Computed values

Formula, Space group, Case, Theory, Remark, Orientationally averaged effective hole mass (harmonic average) [m_e]
Sc3GaO6, R3, pressure: 4 GPa, PBE, doubtful, 1.387